Computed values

* Sc3RuC4 (C2/m), (20-1) surface, ending in Sc over 2 C, Sc and Ru: r²SCAN work function Φ 3.29 eV
* Hf3Si (Pm-3m), (100) surface, ending in 2 Hf over HfSi: r²SCAN work function Φ 4.52 eV
* thulium oxyiodide (#129), Zr dopant on a Tm site (Zr(Tm)), in the growth that favours it most: r2SCAN+rVV10 with HSE06 band edges defect formation energy E^f for a mid-gap Fermi level -0.30 eV
* Al2Cr2MnMo (#99), neutral Cr vacancy (V(Cr)), site 1a at 0 0 0.36, Cr-rich: r²SCAN E_form 1.28 eV